DFT results

With DFT-PBEsol, we obtain for MnFeAl<sub>2</sub>Sn<sub>2</sub> [P-4m2] (-3.6% equibiaxial strain in (001), other strain components zero) a DOS near E<sub>F</sub> (about ±0.2 eV) of 0.669 states/eV per atom, a spin polarization ratio near the Fermi energy of -54.52 %, a highest spin moment of any atom of 1.877 Bohr magnetons, an elastic strain energy of 40.18 meV/atom and a ⟨σ<sub>∥</sub>⟩ (tension positive) of -11.61 GPa.

Calculations on MnHgSSe [R3m] with PW91 (remark: not the ground state) yield a DOS near E<sub>F</sub> (about ±0.2 eV) of 0.028 states/eV per atom, a spin polarization ratio near the Fermi energy of 53.04 % and a highest spin moment of any atom of 4.541 Bohr magnetons.

Calculations on W<sub>2</sub>N (ditungsten nitride) [P-31m] with DFT-PBE (remark: doubtful) yield a DOS near E<sub>F</sub> (about ±0.2 eV) of 0.518 states/eV per atom.

With PW91, we obtain for Sn<sub>2</sub>GeSi [Pmm2] (remark: doubtful) a DOS near E<sub>F</sub> (about ±0.2 eV) of 0.078 states/eV per atom.

With DFT (LDA), we obtain for Ta<sub>3</sub>TiC<sub>4</sub> [Pmmm] (uniaxially strained by +1.5% along [010]) (remark: doubtful: the k-mesh, or the interpolation on it, may be too coarse) a DOS near E<sub>F</sub> (about ±0.2 eV) of 0.321 states/eV per atom.

Calculations on NbWO<sub>4</sub> [I-4m2] (+2.4% equibiaxial strain in (001), other strain components zero) with DFT-r2SCAN yield a DOS near E<sub>F</sub> (about ±0.2 eV) of 0.261 states/eV per atom, an elastic strain energy of 30.26 meV/atom and a ⟨σ<sub>∥</sub>⟩ (tension positive) of 17.08 GPa.

Calculations on SbGaP2 [P-4m2] with DFT-PBEsol yield a DOS near E<sub>F</sub> (about ±0.2 eV) of 0.462 states/eV per atom and an average Fermi velocity of 5.234 10⁵ m/s.

Calculations on SnCdTe<sub>2</sub> [R-3m] (at the lattice parameters of SnZnTe<sub>2</sub>) with DFT-PBE yield a DOS near E<sub>F</sub> (about ±0.2 eV) of 0.251 states/eV per atom and an average Fermi velocity of 6.653 10⁵ m/s.

With DFT-r2SCAN, we obtain for WTaCSi [R3m] a DOS near E<sub>F</sub> (about ±0.2 eV) of 0.694 states/eV per atom and an average Fermi velocity of 4.350 10⁵ m/s.

With DFT (LDA), we obtain for Zr<sub>2</sub>Ti<sub>2</sub>CN<sub>3</sub> [R-3m] a DOS near E<sub>F</sub> (about ±0.2 eV) of 0.341 states/eV per atom.

Calculations on MgCoO<sub>3</sub> [Pm-3m] with DFT-PBEsol yield a DOS near E<sub>F</sub> (about ±0.2 eV) of 0.710 states/eV per atom, a spin polarization ratio near the Fermi energy of -79.11 % and a highest spin moment of any atom of 1.733 Bohr magnetons.

With DFT-PBE, we obtain for TiTaNbRu<sub>3</sub> [Amm2] ((010) in-plane biaxial strain of -3.6%) a DOS near E<sub>F</sub> (about ±0.2 eV) of 0.843 states/eV per atom.